First-principles data

formula & system & functional & remark & result \\
\hline
amorphous SiCN:H with a hydrogen content of 39 at.% (simulation cell Si36N22C28H54) & reaction Si-C + NH3 → Si-NH2 + H-C of one molecule with one Si-C bond, initial state with the molecule beside one typical 1.9 Å bond, which joins the target Si (neighbors: 1 N, 3 C) to the leaving C (neighbors: 1 H, 3 Si, angles to this bond 104°, 110° and 121°) & r²SCAN+rVV10 & the glass is a bond-switching model & distance between the attacked Si and the leaving C 1.92 Å; d(Si–N) between the attacked atom and the N from the molecule 2.10 Å; distance between the attacking molecule's nitrogen and the transferring hydrogen 1.02 Å; leaving C–transferred H separation 2.83 Å \\
amorphous SiBCN with 8 at.% H (Si28B24N54C8H10 model) & reaction Si-C + NH3 → Si-NH2 + H-C of one molecule with one Si-C bond, product configuration for scission of one 1.88 Å bond selected as typical, originally with 3 N and 1 C on the attacked Si and 1 B and 3 Si on the outgoing C, whose other bonds lay at 77°, 99° and 115° to it & r²SCAN+rVV10 & the glass is a bond-switching model & distance between the attacked Si and the leaving C 3.26 Å; d(Si–N) between the attacked atom and the N from the molecule 1.70 Å; distance between the attacking molecule's nitrogen and the transferring hydrogen 3.98 Å; leaving C–transferred H separation 1.10 Å \\
organosilica glass (SiCOH) with Si:CH3 = 3:2 (model composition Si27C18O45H54) & reaction Si-CH3 + H2S → Si-SH + CH4 of one molecule with one Si-CH3 bond, molecule alongside but not yet reacted, at one 1.83 Å bond between the attacked Si (bonded to 3 O, 1 C) and the leaving C (bonded to 3 H, 1 Si, at 111°, 111° and 111° to the bond), selected for its low transition state & r²SCAN+rVV10 & the glass is a bond-switching model & distance between the attacked Si and the leaving C 1.84 Å; d(Si–S) between the attacked atom and the S from the molecule 3.86 Å; distance between the attacking molecule's sulfur and the transferring hydrogen 1.34 Å; leaving C–transferred H separation 2.99 Å \\
amorphous SiCN:H with a hydrogen content of 21 at.% (simulation cell Si46N32C26H28) & reaction Si-C + HF → Si-F + H-C of one molecule with one Si-C bond, at one 1.96 Å bond picked for a low transition state, with the attacked Si bonded to 1 N and 3 C, and the leaving C to 4 Si at angles of 85°, 110° and 132° to the bond, with the molecule beside it, before it reacts & r²SCAN+rVV10 & the glass is a bond-switching model & distance between the attacked Si and the leaving C 1.96 Å; d(Si–F) between the attacked atom and the F from the molecule 4.09 Å; distance between the attacking molecule's fluorine and the transferring hydrogen 1.00 Å; leaving C–transferred H separation 4.53 Å \\
amorphous SiOCN with 11 at.% H (Si40O40N18C10H14 model) & reaction Si-C + H2O → Si-OH + H-C of one molecule with one Si-C bond, at one 1.88 Å bond picked as typical, with the attacked Si bonded to 2 O, 1 N and 1 C, and the leaving C to 4 Si at angles of 105°, 111° and 122° to the bond, with the molecule beside it, before it reacts & r²SCAN+rVV10 & the glass is a bond-switching model & distance between the attacked Si and the leaving C 1.88 Å; d(Si–O) between the attacked atom and the O from the molecule 3.66 Å; distance between the attacking molecule's oxygen and the transferring hydrogen 0.97 Å; leaving C–transferred H separation 3.91 Å \\
hydrogenated amorphous silicon carbide (a-SiC:H, 42 at.% H, Si40C44H60 cell) & reaction Si-CH3 + HF → Si-F + CH4 of one molecule with one Si-CH3 bond, at one 1.89 Å bond picked for a low product, with the attacked Si bonded to 4 C, and the leaving C to 3 H and 1 Si at angles of 104°, 109° and 122° to the bond, with the molecule beside it, before it reacts & r²SCAN+rVV10 & the glass is a bond-switching model & distance between the attacked Si and the leaving C 1.89 Å; d(Si–F) between the attacked atom and the F from the molecule 4.81 Å; distance between the attacking molecule's fluorine and the transferring hydrogen 0.96 Å; leaving C–transferred H separation 3.39 Å \\